Calculated properties

At the GGA-PBEsol level, FeNi2 [P-62m] shows a density of states within about 0.2 eV of the Fermi level of 0.940 states/eV per atom, a spin polarisation near the Fermi level of -57.48 %, a shear modulus (Hill average) of 79.83 GPa, a Young's modulus (Hill average) of 213.3 GPa, an elastic constant C11 of 369.9 GPa and an elastic constant C12 of 163.0 GPa.
At the r²SCAN level, the (100) surface of SrNiAgGe [P4/nmm] (4.0 Å film) shows a density of states within about 0.2 eV of the Fermi level of 0.904 states/eV per atom.